First-principles data

When triclinic Nb2SeS5 [P-1] is calculated with r2SCAN+rVV10, the density is 4.43 g/cm³, the energy above competing phases is 45 meV/atom and the cohesive energy is 4.85 eV/atom.
When cubic Pt3Ag2P [P4332] is calculated with GGA-PBEsol, the density is 14.85 g/cm³, the energy above competing phases is -24 meV/atom and the states at Fermi level is 0.24 per eV per atom.
When monoclinic Mo3Pd3C [C2/m] is calculated with revTPSS, the density is 10.81 g/cm³ and the states at Fermi level is 0.65 per eV per atom.
We ran r²SCAN on rhombohedral Sn4Se3S5 [R3m] and found that its density is 4.82 g/cm³, its energy above competing phases is 9 meV/atom and its cohesive energy is 3.41 eV/atom.